Calculated properties

N1 Nb1 (P-6m2), sodium interstitial defect (Na_i) by RPBE on r²SCAN geometries (remark: not checked against measurements; a structure wasn't relaxed in its final electronic state) -> heat of solution of Na from bulk sodium 10.02 eV
Nb1 Si2 (P6222), rhodium substituting for niobium (Rh_Nb), rich limits set by the pure elements or spontaneous vacancies, ignoring other compounds by RPBE on r²SCAN geometries (remark: not checked against measurements) -> Rh impurity formation energy in the Nb-rich limit, referenced to bulk Rh 0.92 eV, Rh impurity formation energy in the Si-rich limit, referenced to bulk Rh -0.66 eV
extra W atom in borosilicate glass with four B to 15 Si, charge +1, Fermi level at mid-gap, mean over cells' lowest sites by r²SCAN (remark: not checked against measurements; the glass is a bond-switching model) -> heat of solution relative to bulk W 5.86 eV, solution energy with a gas-phase W atom as reference -2.07 eV
glassy TiSi2O6, one CO2 molecule, at one cell's lowest site, centred 2.92 Å from the nearest atom of the undisturbed glass, closest contact O to O 2.80 Å by r²SCAN on r²SCAN+rVV10 geometries (remark: not checked against measurements; a learned potential made the glass; for the intact gas, which may also react with the glass) -> incorporation energy E_inc (free-gas reference, negative means bound) -0.13 eV
NbAl3 (I4/mmm), P trapped at a vacancy of Al, the lowest of the inequivalent Al sites, P next to 8 Al and 4 Nb, including the vacancy's formation, P taken from PH3 with release of H2, removed Al referred to the pure element by PBEsol on rescaled r²SCAN geometries (remark: not checked against measurements) -> solution energy E_sol excluding zero-point energy 0.42 eV, impurity solution energy after r2SCAN zero-point correction 0.23 eV
Al (Fm-3m), substitutional yttrium impurity (Y_Al) by RPBE on r²SCAN geometries (remark: not checked against measurements) -> heat of solution of Y from bulk yttrium -0.31 eV
Re interstitial in a-Ti42Si8N50, relaxed from the largest voids, mean over sites by PBEsol on r²SCAN geometries (remark: not checked against measurements; a learned potential made the glass; the glass settled further at some sites) -> heat of solution relative to bulk Re 0.62 eV
C1 Hf1 (Fm-3m), gold interstitial defect (Au_i) by PBEsol on r²SCAN geometries (remark: not checked against measurements; it pushes an atom of C off its site) -> heat of solution of Au from bulk gold 7.98 eV
Ru1 Ti1 (Pm-3m), tantalum substituting for titanium (Ta_Ti) by optB86b-vdW on r²SCAN geometries (remark: not checked against measurements) -> heat of solution of tantalum (references: bulk Ta and bulk Ti) 0.66 eV
glassy ZrSiO4, one Ne atom, at one cell's lowest site, centred 2.52 Å from the nearest atom of the undisturbed glass, closest contact Ne to O 2.59 Å by r²SCAN on r²SCAN+rVV10 geometries (remark: not checked against measurements; a learned potential made the glass) -> incorporation energy E_inc (free-gas reference, negative means bound) 0.10 eV
Al2 Au1 (Fm-3m), argon interstitial defect (Ar_i), most stable site, Ar taken from Ar gas by r²SCAN+rVV10 on rescaled r²SCAN geometries (remark: not checked against measurements) -> solution energy E_sol excluding zero-point energy 6.29 eV, impurity solution energy after r2SCAN zero-point correction 6.32 eV
C1 Ta1 (Fm-3m), osmium interstitial defect (Os_i) by optB86b-vdW on r²SCAN geometries (remark: not checked against measurements) -> heat of solution of Os from bulk osmium 10.12 eV